- tetragonal Zr3RhZn2 (P4/mmm): r²SCAN resistivity times mean free path along worst axis 24.5 ×10⁻¹⁶ Ω m²